bare (110) face of tungsten, pentakis(dimethylamido)tantalum adsorbed on a full inhibitor layer of aniline (bound by aniline → C6H6N* + ½ H2; 2.7 per nm²), less one molecule per cell,, 1.48 nm² cell by r²SCAN+rVV10 => shortest distance from the molecule's H to the surface's W 2.49 Å, height of the precursor Ta atom above the topmost heavy atom of the undisturbed layer 3.5 Å, Bader charge of the adsorbate -0.03 e